Simulation summary

r2SCAN meta-GGA run on crystalline Nb3HfC4–a-HfO2 interface, with 4.5 interfacial O atoms per nm² (remark: a learned potential made the glass) finished: work function of the separated electrode = 5.092 eV